Simulation summary

We ran r2SCAN on r2SCAN+rVV10 geometries on a surface W atom (bonded to 10 W, and to Ru of the adsorbate; 0.1 Å above the adsorbate-free surface's top heavy atom) beside the adsorbed product of the step Ru(dmbd)(CO)3 → Ru(dmbd)(CO)2* + CO* (dmbd = 2,3-dimethylbutadiene) on clean W(110) (at a coverage of 0.88/nm²) (remark: the product may have lower forms) and found that its ground-state Bader charge of W is 0.13 e and its atoms-in-molecules (AIM) charge on W with the core vacancy present and its charge counted is -0.47 e.